## Y8Pd in P-62m, -0.8% biaxial strain in the (0001) plane
TASK results
density of states within about 0.2 eV of the Fermi energy: 1.094 states/eV per atom

## ZnSn2PbTe4 in P4mm, at a pressure of 2 GPa
HSE06 results
density of states within about 0.2 eV of the Fermi energy: 0.106 states/eV per atom

## Ga2AgCuW4 in Pm
r2SCAN results
density of states within about 0.2 eV of the Fermi energy: 0.415 states/eV per atom

## Ti3Ir3Ge2Si in P-62m
PBEsol results
remark: doubtful: the average over energy may be far from the value at the Fermi level itself, and can even change the other way
density of states within about 0.2 eV of the Fermi energy: 0.729 states/eV per atom

## RhHf2 in I4/mmm
WC results
density of states within about 0.2 eV of the Fermi energy: 0.738 states/eV per atom
mean carrier speed at the Fermi energy: 3.633 10⁵ m/s

## Ag3BiO4 in P-43m
AM05 results
density of states within about 0.2 eV of the Fermi energy: 0.869 states/eV per atom
elastic constant C11: 80.14 GPa
elastic constant C12: 76.12 GPa
elastic constant C44: -5.82 GPa

## IrMoNb2 in Fm-3m
SOGGA11 results
density of states within about 0.2 eV of the Fermi energy: 0.882 states/eV per atom
mean carrier speed at the Fermi energy: 3.963 10⁵ m/s
isotropic shear modulus μ (Hill approximation): 79.29 GPa
polycrystalline Young's modulus (Hill): 213.4 GPa
elastic constant C11: 347.8 GPa
elastic constant C12: 171.6 GPa

## IrMoSi in P-62m
PBEsol+SOC results
density of states within about 0.2 eV of the Fermi energy: 0.900 states/eV per atom

## Ni2AsI in R3m
vdW-DF-cx results
density of states within about 0.2 eV of the Fermi energy: 1.119 states/eV per atom
mean carrier speed at the Fermi energy: 2.506 10⁵ m/s

## A15 AuNb3
WC results
density of states within about 0.2 eV of the Fermi energy: 1.474 states/eV per atom

## Ti2Ca2O5 in P4/mmm
PBEsol results
density of states within about 0.2 eV of the Fermi energy: 0.362 states/eV per atom
isotropic shear modulus μ (Hill approximation): 71.73 GPa
polycrystalline Young's modulus (Hill): 186.0 GPa
elastic constant C11: 331.0 GPa
elastic constant C12: 167.7 GPa
elastic constant C13: 69.32 GPa

## CuNiZr4 in I422
OFR2 results
density of states within about 0.2 eV of the Fermi energy: 1.055 states/eV per atom

## americium(III) oxychloride in P4/nmm, +2.25% strain along the [110] axis, no transverse cell relaxation
r2SCAN results
remark: doubtful
density of states within about 0.2 eV of the Fermi energy: 0.630 states/eV per atom
degree of spin polarisation around E_F: 100 %

## CuCoTi2 in P4/mmm
LDA results
density of states within about 0.2 eV of the Fermi energy: 1.402 states/eV per atom
mean carrier speed at the Fermi energy: 2.400 10⁵ m/s
maximum site-projected spin moment: 0.001 μ_B

## GaHgMn4C2 in P-6m2, FM spin arrangement
WC results
density of states within about 0.2 eV of the Fermi energy: 0.539 states/eV per atom
degree of spin polarisation around E_F: -20.34 %
maximum site-projected spin moment: 2.057 μ_B

## Pt3ZrSr2Sb4 in P-4m2, (001) biaxial strain, ε = -2.4%
PBEsol results
density of states within about 0.2 eV of the Fermi energy: 0.456 states/eV per atom
direction-averaged in-plane stress σ_ip (positive for tension): -2.442 GPa

## A15 IrMo3
PBEsol results
density of states within about 0.2 eV of the Fermi energy: 1.176 states/eV per atom

## ordered Ge0.5Si3.5C in Imm2, [010], [001] shear strain component = +2.25%
GFN1-xTB (tight binding) results
density of states within about 0.2 eV of the Fermi energy: 0.064 states/eV per atom

## Sc2AuTl in P4/mmm
vdW-DF3-opt1 results
density of states within about 0.2 eV of the Fermi energy: 0.849 states/eV per atom
mean carrier speed at the Fermi energy: 3.330 10⁵ m/s

## Fe3Si2 in R-3m, (0001) biaxial strain, ε = -2.25%
r2SCAN results
density of states within about 0.2 eV of the Fermi energy: 0.519 states/eV per atom
degree of spin polarisation around E_F: -14.97 %
maximum site-projected spin moment: 2.148 μ_B

## copper antimony ditelluride in Amm2
LDA results
density of states within about 0.2 eV of the Fermi energy: 0.415 states/eV per atom
mean carrier speed at the Fermi energy: 7.256 10⁵ m/s

## WC-type molybdenum monocarbide, (0001) biaxial strain, ε = -0.75%
HSE06 results
density of states within about 0.2 eV of the Fermi energy: 0.153 states/eV per atom
mean carrier speed at the Fermi energy: 6.337 10⁵ m/s

## Ag7Ir in Fm-3m
HSE06 results
density of states within about 0.2 eV of the Fermi energy: 0.314 states/eV per atom

## Ni2PdPtMn2 in P4/mmm, at a pressure of 6 GPa
MGGAC results
density of states within about 0.2 eV of the Fermi energy: 0.489 states/eV per atom
degree of spin polarisation around E_F: -38.89 %
maximum site-projected spin moment: 3.875 μ_B